Within PET-OMat-S (machine-learned potential), orthorhombic ScInTiZnN (#47) is found to have an E_mix (ref. Sc2TiZnN and In2TiZnN, both P4/mmm) of -49.66 meV atom⁻¹.